Simulation summary

Task: estimate the DFT-r2SCAN result for CaPtTeO6 (P-31c).
Answer: nearest neighbours (Te–O) 1.94 Å, nearest neighbours (Pt–O) 2.01 Å and nearest neighbours (Ca–O) 2.37 Å

Task: estimate the DFT-r2SCAN result for Sc7Pt2Se2 (Imm2, #44).
Answer: nearest neighbours (Sc–Pt) 2.65 Å and nearest neighbours (Sc–Se) 2.77 Å

Q: What does DFT-r2SCAN give for Sr2PaH8 (Immm, #71)?
A: The nearest neighbours (H–H) is 2.17 Å, the nearest neighbours (Pa–H) is 2.25 Å and the nearest neighbours (Sr–H) is 2.40 Å.

Task: estimate the DFT-r2SCAN result for YTiGe (I4/mmm, #139).
Answer: nearest neighbours (Ti–Ge) 2.77 Å and nearest neighbours (Y–Ge) 2.98 Å